We ran r2SCAN on fcc Cu with Mn at its Σ27 (115)[1-10] symmetric tilt grain boundary (substitutional (Cu replaced), solute loading 1.0 atoms per nm²) (remark: may depend on the cell's size) and found that its QTAIM (Bader) atomic charge of the Mn solute is 0.75 e and its magnetic moment of the Mn impurity is 4.05 Bohr magnetons.